DFT results

Formula & Case & Theory & Remark & Result \\
\hline
amorphous SiO2 with 4.1 OH per nm² & reaction O-H* + Ru(EtCp)2 → O-Ru(EtCp)* + EtCpH (Ru(EtCp)2 = bis(ethylcyclopentadienyl)ruthenium) at a full inhibitor layer of (diethylamino)trimethylsilane (bound by SiMe3(NEt2) + H* → SiC3H9* + C4H11N; 2.8 per nm²), less one molecule per cell,, 1.45 nm² cell, gas at 10 Pa & transition-state theory on HSE06-D3(BJ)//r2SCAN+rVV10 & not checked against measurements; one patch of a glass that a learned potential made; the slab has a lower form; with estimated vibrations & Arrhenius E_a of the reaction from the adsorbed state at 250 °C 2.66 eV; log10 of the surface reaction rate constant relative to the adsorbed state, k in s⁻¹, T = 250 °C -14.6; base-10 logarithm of the reverse rate coefficient in s⁻¹ at 250 °C 6.1; Arrhenius-form activation energy for release of the gaseous product from the surface at 250 °C 0.88 eV; log10[k_des(product) (s⁻¹)] at 250 °C 9.3; log10 of the reaction probability at 250 °C -25.1 \\
clean Ru(0001) & reaction [C4H8O3P]H* + RuO4 → [C4H8O3P]ORuO2(OH)* at a full inhibitor layer of butylphosphonic acid (bound by BuPO3H2 → PC4H10O3* + ½ H2; 5.7 per nm²), supercell area 1.57 nm², p_gas = 10 Pa & transition-state theory on optB88-vdW//r2SCAN+rVV10 & not checked against measurements; each molecule is taken to wait as the bound ion; the adsorbed precursor is ionized, so this holds only at about one per cell; the reference layer relaxed to a lower form; with estimated vibrations & Arrhenius E_a of the reaction from the adsorbed state at 250 °C 1.37 eV; log10 of the surface reaction rate constant relative to the adsorbed state, k in s⁻¹, T = 250 °C -1.8 \\
clean Cu(111) & reaction [C6H5S]* + Hf(NMe2)4 → NMe2* + [C6H5S]Hf(NMe2)3 (Hf(NMe2)4 = tetrakis(dimethylamido)hafnium) at a full inhibitor layer of benzenethiol (bound by PhSH → C6H5S* + ½ H2; 5.4 per nm²), less one molecule per cell,, supercell area 1.48 nm², p_gas = 10 Pa & transition-state theory on r2SCAN+rVV10 & not checked against measurements; a higher saddle may lie on the way; an inhibitor lifts off the surface, over an unknown barrier; from a constrained structure, not a true saddle; with estimated vibrations & Arrhenius E_a of the reaction from the adsorbed state at 250 °C 2.43 eV; log10 of the frequency factor for reaction of the adsorbed molecule in s⁻¹ at 250 °C 9.9; log10 of the surface reaction rate constant relative to the adsorbed state, k in s⁻¹, T = 250 °C -13.5; base-10 logarithm of the reverse rate coefficient in s⁻¹ at 250 °C 7.9; log10 of the reaction probability at 250 °C -27.3 \\
clean W(110) & reaction HfCl4 → HfCl3* + Cl* at a full inhibitor layer of butanethiol (bound by BuSH → C4H9* + S* + ½ H2; 2.7 per nm²), supercell area 1.48 nm², p_gas = 10 Pa & transition-state theory on optB88-vdW//r2SCAN+rVV10 & not checked against measurements; from a constrained structure, not a true saddle; the inhibitors move aside, over an unknown barrier; the top may be a constrained point on the way into the layer; with estimated vibrations & Arrhenius E_a of the reaction from the adsorbed state at 250 °C 0.14 eV; log10 of the surface reaction rate constant relative to the adsorbed state, k in s⁻¹, T = 250 °C 10.4; base-10 logarithm of the reverse rate coefficient in s⁻¹ at 250 °C 10.2; log10 of the forward rate per site in s⁻¹ at 250 °C, ignoring the reverse reaction 3.7 \\
amorphous Al₂O₃ with 7.2 OH/nm² & reaction C3H9OSi* + H2 → C3H10OSi + H* at a full inhibitor layer of chlorotrimethylsilane (bound by SiMe3Cl + H* → SiC3H9* + HCl; 2.7 per nm²), supercell area 1.11 nm², p_gas = 10 Pa & transition-state theory on optB88-vdW//r2SCAN+rVV10 & r2SCAN+rVV10 missed its lab check on layers' densities and losses; one patch of a glass that a learned potential made; the slab has a lower form & Arrhenius E_a of the reaction from the adsorbed state at 250 °C 1.83 eV; log10 of the surface reaction rate constant relative to the adsorbed state, k in s⁻¹, T = 250 °C -6.2; log10 of the reaction probability at 250 °C -21.2 \\
AlN(0001), with NH2 on three in four of the top Al atoms and NH3 on the rest & reaction N-H* + MoCp2H2 → N-MoH2(C5H5)* + CpH (MoCp2H2 = bis(cyclopentadienyl)dihydridomolybdenum), 1.00 nm² cell, gas at 10 Pa & transition-state theory on r2SCAN+rVV10 & this method missed its lab check on sticking probabilities; the polar slab has an unscreened field & Arrhenius E_a of the reaction from the adsorbed state at 250 °C 3.19 eV; log10 of the frequency factor for reaction of the adsorbed molecule in s⁻¹ at 250 °C 12.5; log10 of the surface reaction rate constant relative to the adsorbed state, k in s⁻¹, T = 250 °C -18.2; log10 of the reaction probability at 250 °C -29.5 \\
amorphous Si3N4 with 4.3 NH2 and 4.3 NH per nm² & reaction N-H* + Hf(MeCp)2Me2 → N-Hf(MeCp)2Me* + CH4 (Hf(MeCp)2Me2 = dimethylbis(methylcyclopentadienyl)hafnium), 2.33 nm² cell, gas at 10 Pa & transition-state theory on rev-vdW-DF2//r2SCAN+rVV10 & this method missed its lab check on sticking probabilities; its edge-sharing tetrahedra may be unusually reactive; one patch of a glass that a learned potential made; the slab has a lower form & Arrhenius E_a of the reaction from the adsorbed state at 250 °C 0.92 eV; log10 of the surface reaction rate constant relative to the adsorbed state, k in s⁻¹, T = 250 °C 1.9; base-10 logarithm of the reverse rate coefficient in s⁻¹ at 250 °C -11.7; log10 of the reaction probability at 250 °C -9.8 \\
amorphous HfO₂ with 6.7 OH/nm² & reaction O-H* + Hf(NEtMe)4 → O-Hf(NEtMe)3* + HNEtMe (Hf(NEtMe)4 = tetrakis(ethylmethylamido)hafnium) at a full inhibitor layer of bis(dimethylamino)dimethylsilane (bound by SiMe2(NMe2)2 + H* → SiC4H12N* + C2H7N; 1.7 per nm²), supercell area 1.19 nm², p_gas = 10 Pa & transition-state theory on optB88-vdW//r2SCAN+rVV10 & not checked against measurements; a surface atom is drawn up, over an unknown barrier; an unconfirmed saddle; one patch of a glass that a learned potential made; with estimated vibrations & Arrhenius E_a of the reaction from the adsorbed state at 250 °C 1.68 eV; log10 of the surface reaction rate constant relative to the adsorbed state, k in s⁻¹, T = 250 °C -5.2; base-10 logarithm of the reverse rate coefficient in s⁻¹ at 250 °C 3.3; log10 of the reaction probability at 250 °C -14.0 \\
pristine TiN(100) & reaction C6H9* + H2 → hexyne + H* at a full inhibitor layer of 3-hexyne (bound by hexyne → C6H9* + ½ H2; 2.8 per nm²), supercell area 1.78 nm², p_gas = 10 Pa & transition-state theory on rev-vdW-DF2//r2SCAN+rVV10 & r2SCAN+rVV10 missed its lab check on layers' densities and losses & Arrhenius E_a of the reaction from the adsorbed state at 250 °C 0.58 eV; log10 of the surface reaction rate constant relative to the adsorbed state, k in s⁻¹, T = 250 °C 6.8; base-10 logarithm of the reverse rate coefficient in s⁻¹ at 250 °C 9.1; Arrhenius-form activation energy for release of the gaseous product from the surface at 250 °C 0.50 eV; log10[k_des(product) (s⁻¹)] at 250 °C 12.5; log10 of the reaction probability at 250 °C -7.4 \\
clean Mo(110) & reaction MoO2(acac)2 → C10H13MoO6* + H* (by C-H scission; MoO2(acac)2 = bis(acetylacetonato)dioxomolybdenum) at a full inhibitor layer of (dimethylamino)trimethylsilane (bound by SiMe3(NMe2) → SiC5H14N* + ½ H2; 2.0 per nm²), supercell area 1.54 nm², p_gas = 10 Pa & transition-state theory on optB88-vdW//r2SCAN+rVV10 & not checked against measurements; a higher saddle may lie on the way; an unconfirmed saddle; the inhibitors move aside, over an unknown barrier; with estimated vibrations & Arrhenius E_a of the reaction from the adsorbed state at 250 °C 0.45 eV; log10 of the surface reaction rate constant relative to the adsorbed state, k in s⁻¹, T = 250 °C 8.8; base-10 logarithm of the reverse rate coefficient in s⁻¹ at 250 °C -5.8; log10 of the reaction probability at 250 °C 0.0 \\